DFT results

[r2SCAN + SOC] KSe3 (C2) (remark: The undoped crystal's own electrons and holes change the coefficient by 10 μV/K or more up to 10¹⁸ per cm³ at 600 K and up to 10¹⁹ at 900 K, and the second set's often at heavier doping and lower temperature too. Those values, of which some even have their sign reversed, hang on the gap, and on giving electrons and holes the same relaxation time. r2SCAN usually makes a gap too narrow. HSE06 gives these bands a gap of 1.12 eV): 300 K thermoelectric power (TEP) without doping = -179 uV/K, 600 K thermoelectric power (TEP) without doping = -118 uV/K, 900 K thermoelectric power (TEP) without doping = -85 uV/K